At the HISS level, a substitutional vanadium impurity at the Sn site in rutile stannic oxide [P42/mnm] (μ_tot(q = +1) = 0 μB, μ_tot(q = 0) = 1 μB) (remark: such barriers missed their lab check, and real ones can be far lower) shows a classical barrier for electron capture at charge state +1 (configuration-coordinate diagram) of 0.35 eV, a Marcus activation energy for electron capture by the defect in charge state +1 of 0.56 eV, a ΔE_b for hole capture, q = 0 (classical, from potential energy curves along the configuration coordinate) of 0.01 eV and a ΔE_b for h⁺ capture (Marcus), initial charge state 0 of 0.00 eV.
According to HISS, Sn on In's site next to interstitial O in InGaZnO4 [P2/m] (with its cations ordered, on the In site with 6 O neighbours at a mean 2.19 Å, net spin 1 μB at charge 0 and 0 μB at charge -1) (remark: one charge is never the lowest (negative U); it has rearranged away from the named sites; the pair isn't bound at some charges; the carrier changes its orbital on the way; one vibration describes it poorly; such barriers missed their lab check, and real ones can be far lower) has a classical barrier for electron capture at charge state 0 (configuration-coordinate diagram) of 0.41 eV.
According to DD-r2SCAN, Cr_Zn in cubic zinc(II) selenide (μ_tot(q = +1) = 3 μB, μ_tot(q = 0) = 4 μB) (remark: from an extrapolated curve; such barriers missed their lab check, and real ones can be far lower) has a classical barrier for electron capture at charge state +1 (configuration-coordinate diagram) of 2.35 eV and a ΔE_b for hole capture, q = 0 (classical, from potential energy curves along the configuration coordinate) of 0.08 eV.
At the DD-r2SCAN level, V_O–S_O in beta-gallia [C2/m] (O sites with 3 Ga ligands, mean bond length 1.91 Å, and 3 Ga ligands, mean bond length 1.91 Å, net spin moment 0 μB when the charge is +2 and 1 μB when it is +1, metastable geometry at charge +2) (remark: one charge is never the lowest (negative U); one vibration describes it poorly; from an extrapolated curve; such barriers missed their lab check, and real ones can be far lower) shows a classical barrier for electron capture at charge state +2 (configuration-coordinate diagram) of 0.02 eV and a Marcus activation energy for electron capture by the defect in charge state +2 of 0.00 eV.
At the DFT-HSE06 level, Pd on Zr's site in monoclinic ZrO2 [P21/c] (net spin 1 μB at charge -1 and 0 μB at charge -2, in a metastable form at charge -2) (remark: a lower electronic state was found; the host also self-traps holes; such barriers missed their lab check, and real ones can be far lower) shows a ΔE_b for hole capture, q = -2 (classical, from potential energy curves along the configuration coordinate) of 1.29 eV and a ΔE_b for h⁺ capture (Marcus), initial charge state -2 of 1.07 eV.
According to DFT-HSE06, V_C–N_C in 4H-carborundum [P63mc] (at the h site of C and the k site of C, spin moment 1 μB in charge state 0 and 0 μB in charge state -1) (remark: such barriers missed their lab check, and real ones can be far lower) has a classical barrier for electron capture at charge state 0 (configuration-coordinate diagram) of 0.15 eV, a Marcus activation energy for electron capture by the defect in charge state 0 of 0.15 eV and a ΔE_b for h⁺ capture (Marcus), initial charge state -1 of 1.32 eV.
At the DD-r2SCAN level, Zr_Al in α-aluminium oxide [R-3c] (μ_tot(q = +1) = 0 μB, μ_tot(q = 0) = 1 μB) (remark: the carrier changes its orbital on the way; from an extrapolated curve; such barriers missed their lab check, and real ones can be far lower) shows a classical barrier for electron capture at charge state +1 (configuration-coordinate diagram) of 0.65 eV.
According to DD-r2SCAN, As on Ga's site next to a vacancy of Ga in zinc-blende GaAs [F-43m] (net spin 0 μB at charge -1 and 1 μB at charge -2) (remark: from an extrapolated curve; such barriers missed their lab check, and real ones can be far lower) has a ΔE_b for hole capture, q = -2 (classical, from potential energy curves along the configuration coordinate) of 1.92 eV.
At the HISS level, P_Ge in α-quartz germanium oxide (μ_tot(q = 0) = 1 μB, μ_tot(q = -1) = 0 μB) (remark: one charge is never the lowest (negative U); such barriers missed their lab check, and real ones can be far lower) shows a classical barrier for electron capture at charge state 0 (configuration-coordinate diagram) of 0.03 eV, a Marcus activation energy for electron capture by the defect in charge state 0 of 0.03 eV and a ΔE_b for h⁺ capture (Marcus), initial charge state -1 of 2.38 eV.
According to DFT-r2SCAN, In_Ga–Fe_Ga in wurtzite gallium(III) nitride [P63mc] (net spin moment: 5 μB for charge 0, 4 μB for charge -1, metastable defect configuration for charge -1) (remark: one charge would lose its carrier to a band; such barriers missed their lab check, and real ones can be far lower) has a classical barrier for electron capture at charge state 0 (configuration-coordinate diagram) of 0.19 eV, a Marcus activation energy for electron capture by the defect in charge state 0 of 0.19 eV, a ΔE_b for hole capture, q = -1 (classical, from potential energy curves along the configuration coordinate) of 2.26 eV and a ΔE_b for h⁺ capture (Marcus), initial charge state -1 of 2.34 eV.
At the DFT-HSE06 level, V_O–V_O in monoclinic hafnium dioxide (O sites with 4 Hf ligands, mean bond length 2.20 Å, and 4 Hf ligands, mean bond length 2.20 Å, net spin moment 0 μB when the charge is 0 and 1 μB when it is -1, metastable geometry at charge 0) (remark: such barriers missed their lab check, and real ones can be far lower) shows a classical barrier for electron capture at charge state 0 (configuration-coordinate diagram) of 0.01 eV and a Marcus activation energy for electron capture by the defect in charge state 0 of 0.01 eV.
At the DFT-r2SCAN level, P_Al in w-aluminium nitride (net spin moment: 1 μB for charge +1, 0 μB for charge 0, metastable defect configuration for charge 0) (remark: one charge is never the lowest (negative U); the carrier changes its orbital on the way; one vibration describes it poorly; from an extrapolated curve; such barriers missed their lab check, and real ones can be far lower) shows a classical barrier for electron capture at charge state +1 (configuration-coordinate diagram) of 0.02 eV and a ΔE_b for hole capture, q = 0 (classical, from potential energy curves along the configuration coordinate) of 0.29 eV.